Task: estimate the r2SCAN meta-GGA result for Fe<sub>4</sub>IrAl<sub>5</sub> [Pmmm].
Answer: elastic constant (C11) 255 GPa, elastic constant (C12) 121 GPa, elastic constant (C13) 81.0 GPa, elastic constant (C22) 150 GPa, elastic constant (C23) 120 GPa and elastic constant (C33) 340 GPa

Task: estimate the r2SCAN meta-GGA result for Mg<sub>3</sub>ZnBi [P2<sub>1</sub>/m].
Answer: elastic constant (C11) 61.0 GPa, elastic constant (C12) 27.1 GPa, elastic constant (C13) 39.8 GPa, elastic constant (C22) 88.0 GPa, elastic constant (C23) 19.2 GPa and elastic constant (C33) 64.6 GPa

Q: What does r²SCAN+U give for BaNi(CO<sub>3</sub>)<sub>2</sub> [R-3]?
A: The elastic constant (C15) is -12.2 GPa.

Q: What does r²SCAN+U give for Ba<sub>2</sub>La<sub>2</sub>NiTe<sub>2</sub>O<sub>12</sub> [R-3]?
A: The elastic constant (C11) is 212 GPa, the elastic constant (C12) is 84.0 GPa, the elastic constant (C13) is 61.1 GPa, the elastic constant (C33) is 157 GPa, the elastic constant (C44) is 50.5 GPa and the elastic constant (C14) is 13.1 GPa.

Q: What does r²SCAN+rVV10 give for NH<sub>4</sub>C<sub>2</sub>HO<sub>4</sub> [P2<sub>1</sub>/c]?
A: The elastic constant (C46) is 6.3 GPa.

Q: What does r²SCAN+U give for Ca2CoWO6 [P21/c, #14]?
A: The elastic constant (C11) is 245 GPa, the elastic constant (C12) is 109 GPa, the elastic constant (C13) is 107 GPa, the elastic constant (C22) is 252 GPa, the elastic constant (C23) is 114 GPa and the elastic constant (C33) is 243 GPa.

Q: What does r2SCAN meta-GGA give for Cu2CdSnS4 [Pmn21]?
A: The elastic constant (C11) is 110 GPa, the elastic constant (C12) is 56.0 GPa, the elastic constant (C13) is 45.1 GPa, the elastic constant (C22) is 104 GPa, the elastic constant (C23) is 46.5 GPa and the elastic constant (C33) is 131 GPa.

Q: What does r²SCAN+rVV10 give for Na<sub>3</sub>InS<sub>3</sub> [C2/c]?
A: The elastic constant (C44) is 14.4 GPa, the elastic constant (C55) is 11.5 GPa, the elastic constant (C66) is 14.0 GPa, the elastic constant (C15) is -9.6 GPa, the elastic constant (C25) is -1.6 GPa and the elastic constant (C35) is 0.1 GPa.

Q: What does r2SCAN meta-GGA give for Ag<sub>2</sub>MnCr<sub>2</sub>Se<sub>6</sub> [C2/m]?
A: The elastic constant (C44) is 4.3 GPa, the elastic constant (C55) is 7.0 GPa, the elastic constant (C66) is 37.2 GPa, the elastic constant (C15) is 12.2 GPa, the elastic constant (C25) is 9.6 GPa and the elastic constant (C35) is 22.3 GPa.

Task: estimate the r2SCAN meta-GGA result for Cu<sub>5</sub>Zn<sub>4</sub>Al [P4/mmm].
Answer: elastic constant (C11) 150 GPa, elastic constant (C12) 132 GPa, elastic constant (C13) 128 GPa, elastic constant (C33) 150 GPa, elastic constant (C44) 103 GPa and elastic constant (C66) 104 GPa

Q: What does r²SCAN+rVV10 give for C<sub>26</sub>H<sub>22</sub>N<sub>6</sub> [P-1]?
A: The elastic constant (C45) is -1.9 GPa, the elastic constant (C46) is -1.0 GPa and the elastic constant (C56) is -0.2 GPa.

Q: What does r2SCAN meta-GGA give for Bi<sub>4</sub>NiS<sub>7</sub> [C2/m]?
A: The elastic constant (C44) is 12.5 GPa, the elastic constant (C55) is 24.8 GPa, the elastic constant (C66) is 41.9 GPa, the elastic constant (C15) is -4.2 GPa, the elastic constant (C25) is 0.7 GPa and the elastic constant (C35) is 1.2 GPa.

Q: What does r2SCAN meta-GGA give for CaFe2O4-type strontium scandate?
A: The elastic constant (C44) is 92.2 GPa, the elastic constant (C55) is 86.8 GPa and the elastic constant (C66) is 82.0 GPa.

Task: estimate the r2SCAN meta-GGA result for K<sub>3</sub>Gd(PO<sub>4</sub>)<sub>2</sub> [P2<sub>1</sub>/m].
Answer: elastic constant (C46) 0.0 GPa

Task: estimate the r2SCAN meta-GGA result for Y<sub>3</sub>Mg<sub>3</sub>RhCuAu [P-6].
Answer: elastic constant (C11) 98.3 GPa, elastic constant (C12) 50.9 GPa, elastic constant (C13) 66.2 GPa, elastic constant (C33) 94.4 GPa and elastic constant (C44) 32.7 GPa

Task: estimate the r²SCAN+rVV10 result for C<sub>24</sub>H<sub>38</sub>Cu<sub>4</sub>I<sub>6</sub>N<sub>4</sub>O<sub>4</sub> [P-1].
Answer: elastic constant (C24) -6.5 GPa, elastic constant (C25) 0.5 GPa, elastic constant (C26) -4.6 GPa, elastic constant (C34) -0.7 GPa, elastic constant (C35) -1.6 GPa and elastic constant (C36) -0.6 GPa